Calculated properties

Ni9Lu4As5 (R-3m, rhombohedral) was studied in DFT (PBE), where its maximum local spin moment equals 0.000 μ_B.
ZnMnCdSe3 (Imm2, orthorhombic) was studied in DFT (PBEsol) (remark: not the ground state; doubtful: the gap is so narrow that the bands may be inverted), where its m_h* (harmonic average over directions) equals 0.108 m0.
Within r2SCAN meta-GGA, CuZr (Pm-3m) is found to have a density of states within about 0.2 eV of the Fermi energy of 0.589 states/eV per atom, an average band velocity magnitude at E_F of 4.359 10⁵ m/s, a spin polarization near the Fermi level of -4.09 %, a maximum local spin moment of 0.395 μ_B and a relative total energy (Cm phase taken as zero) of 27.64 meV/atom.
ordered CoHg0.5Cd0.5 (Fm-3m, cubic) was studied in DFT (PBE) (remark: not the ground state), where its net magnetization equals 0.00 μ_B/atom.